First-principles data

1. Co3Cu2AgSn2 (space group Pmm2): PBE (remark: doubtful: it includes the strain energy of another functional's geometry) Co3Cu3Sn2–Co3Ag3Sn2 mixing energy (Pmm2 endmembers as reference) 5.183 meV per atom